Computed values

Compound	Space group	Case	Functional	Remark	Result	experimental value
Kr	Fm-3m	at 6 GPa	TASK	doubtful	average electron effective mass 0.39 m_0	Kr (solid, Fm-3m) at ambient pressure: electron mass 0.5 m_e (from Wannier series of methyl iodide impurity, impurity absorption spectra)
Co1 Fe1 Ni1 Pd1	P2/m, monoclinic	-	SevenNet-l3i5 (machine-learned potential)	-	average volume per atom 12.3 Å³ per atom	-
wolfram	Fd-3m, cubic	+2.25% biaxial strain in the (001) plane	GFN1-xTB (tight binding)	-	strain energy per atom 8.836 meV per atom; avg. in-plane stress (+ = tension) 2.790 GPa	-
rutile tin(IV) oxide	P4₂/mnm, tetragonal	-	PBE0	-	computed minimum direct band gap 3.463 eV	band gap 3.5 eV (rutile)
Mg2 Ni2 Si3	C2/m, monoclinic	at 2 GPa	PBEsol	-	computed band-gap energy 0.00 eV	-
CuGaSnSe4	I-4	+1% biaxial strain in the (001) plane	HSE06	-	computed band-gap energy 1.60 eV	unstrained CuGaSnSe4 (tetragonal): band gap 1.42 eV
In1 Mo1 O4	Cmmm, orthorhombic	-	r²SCAN	-	B0 207 GPa	-
Cd3 Mg3 S4 Se2	P3m1, trigonal	-3% biaxial strain in the (0001) plane	M08-HX	-	computed minimum direct band gap 4.399 eV	-
Co4 Ge1 Mn2 Si1	P4/mmm, tetragonal	+2% biaxial strain in the (001) plane	r²SCAN	-	out-of-plane strain normal to (001) -1.976 %	-
Ag1 Cd1 Cu1 Se4 Si1	I-4, tetragonal	-	PET-OMat-S (machine-learned potential)	-	average volume per atom 24.7 Å³ per atom	-
V11Ni	Immm	-	HSE06	-	computed band-gap energy 0.00 eV	-
Sc2CrPd9	P4/mmm	-	PBEsol	-	mass density 10.20 g/cm³; average nearest-neighbour interatomic distance 2.732 Å; lattice parameter along the a axis 3.902 Å; unit-cell parameter c 11.76 Å; mean distance between the palladium site and the 12 closest atoms 2.764 Å	-
C₈H₄N₂	P2₁/c, monoclinic	at 1.5 GPa	DD-RSH-CAM	-	computed minimum direct band gap 5.473 eV	-
Ga2 Ge2 Te5	P-3m1, trigonal	-0.5% biaxial strain in the (0001) plane	rev-vdW-DF2	-	average volume per atom 27.0 Å³ per atom	-
Pd1 S1 Si1	Pca2₁, orthorhombic	-	HSE06	-	computed minimum direct band gap 1.268 eV	-
titanium monosulphide	P-6m2, hexagonal	at 8 GPa	HSE06	-	electronic DOS in a window of about ±0.2 eV centered on the Fermi energy 0.095 states/eV per atom	-
In2 K2 S3 Te1	C2, monoclinic	-	PBEsol	-	average volume per atom 31.2 Å³ per atom	-
Al4 Co2 Cu1	R-3m, rhombohedral	-	LDA	-	electronic DOS in a window of about ±0.2 eV centered on the Fermi energy 0.328 states/eV per atom	-
Al4 Cu1 Ni1	P3m1, trigonal	-1% biaxial strain in the (10-10) plane	r²SCAN	-	electronic DOS in a window of about ±0.2 eV centered on the Fermi energy 0.306 states/eV per atom; avg. in-plane stress (+ = tension) -2.272 GPa	-
In4 Pd1 Sc5	P4/mmm, tetragonal	-	PET-OMAD-S (machine-learned potential)	without LO-TO splitting	ω_max(Γ) 230 cm^-1	-
Ag6 Co1 Cu5	Immm, orthorhombic	-	PBEsol	-	electronic DOS in a window of about ±0.4 eV centered on the Fermi energy 0.514 states/eV per atom; near-EF spin polarization -44.95 %; max. atomic spin moment ms 1.626 μ_B	-
Sn2GeC	P-6m2	-	r²SCAN	-	mass density 5.769 g/cm³; average nearest-neighbour interatomic distance 2.261 Å; lattice parameter along the a axis 3.983 Å; unit-cell parameter c 13.49 Å; mean distance between the carbon site and the 4 closest atoms 2.205 Å	-
SrNiSb2O6	R3	-	PET-OMat-S (machine-learned potential)	-	lowest Γ-point phonon frequency excluding acoustic modes (imaginary reported as negative) 123.5 cm^-1	-
C5H12N2S	P21/c	at 2 GPa	GW (G₀W₀@PBEsol)	-	computed band-gap energy 6.25 eV	-
Al4 Co1 Ni2 Rh1	Amm2, orthorhombic	-	PET-OMat-S (machine-learned potential)	-	B0 166 GPa	-
C8H6Cl2N2	Pca21	-	PET-MAD-S 1.6+D3(BJ) (machine-learned potential)	-	formation energy -0.12 eV atom⁻¹	-
Ge1 O3 Si1	Pm-3m, cubic	on the lattice of GeTiO3	rev-vdW-DF2+U	-	median ħω of optical transitions 4.995 eV	-
Fe2 Ni1	P-3m1, trigonal	-	HSE12	doubtful	average volume per atom 12.4 Å³ per atom	-
ZrTiGe2O8	I-4	-	mBJ	doubtful	hole conductivity effective mass (directional harmonic mean) 1.528 m_0	-
Bi4 Cs3 Rb1 Sn4	Cm, monoclinic	-4.5% uniaxial strain along [001]	r²SCAN	-	maximum distance from Rb to its first-shell neighbors 3.855 Å; average transverse strain 1.403 %	-
Y2O3	Pbcn	-	r²SCAN	-	E − E(Ia-3) 63.85 meV per atom	-
Ba2PdS	Fd-3m	-	PBEsol	-	average volume per atom 32.4 Å³ per atom	-